Simulation summary

We ran r²SCAN on Sc3PSe2 (space group Immm) and found that its ε_2^inter(3 eV) is 5.3 and its ε_2^inter(5 eV) is 7.6.

We ran r²SCAN on Eu2Co2O2SeS (space group P3m1) and found that its g(E_F) is 0.36 per eV per atom.

When Ca3RuIn3Sn2 (space group P-62m) is calculated with r²SCAN, the EFG V_zz (Ca) is 0.91 ×10²¹ V/m², the EFG asymmetry parameter η at the Ca site is 0.56, the Ca NQCC (absolute value) is 0.894 MHz, the highest ν_NQR(Ca) is 0.185 MHz, the EFG V_zz (Ru) is 0.92 ×10²¹ V/m² and the EFG asymmetry parameter η at the Ru site is 0.02.

When Rb4AuBr7 (space group C2/m) is calculated with r2SCAN+rVV10, the atomic volume is 37 Å3/atom.

When MgTiAu4 (space group P4/mmm) is calculated with r²SCAN, the mean Bader effective charge Q_B of Mg is 1.65 e, the mean Bader effective charge Q_B of Ti is 1.59 e and the mean Bader effective charge Q_B of Au is -0.81 e.

When Cs3BaCa2H9 (space group P-3m1) is calculated with r²SCAN, the atomic volume is 22 Å3/atom.

When C16H22N8O (space group C2) is calculated with r2SCAN+rVV10, the n(C 2p) per atom summed over filled states is 2.7, the mean energy of the filled carbon 2p states measured from the valence band edge is -5.29 eV, the n(H 1s) per atom summed over filled states is 0.6, the mean energy of the filled hydrogen 1s states measured from the valence band edge is -6.04 eV, the n(O 2p) per atom summed over filled states is 5.1 and the mean energy of the filled oxygen 2p states measured from the valence band edge is -4.04 eV.

When Sc4Bi2AsTe (space group P2/m) is calculated with r2SCAN+rVV10, the density of states at the Fermi level with spin-orbit coupling is 0.36 per eV per atom.

We ran HSE on In(TeO3)Cl (space group P21/c) and found that its calculated smallest direct gap is 4.51 eV, its calculated band gap with SOC is 4.38 eV and its calculated direct band gap with SOC is 4.45 eV.

We ran r2SCAN+rVV10 on C4H6O7Sr (space group P21) and found that its C46 is 2.8 GPa.

We ran r²SCAN on La2Cu3Al (space group P63/mmc) and found that its reflectivity for light of wavelength 450 nm is 63 %, its reflectivity for light of wavelength 550 nm is 66 %, its reflectivity for light of wavelength 633 nm is 63 % and its reflectivity for light of wavelength 650 nm is 63 %.

When LaTiSi2O7 (space group C2) is calculated with r2SCAN+U, the atomic volume is 12 Å3/atom.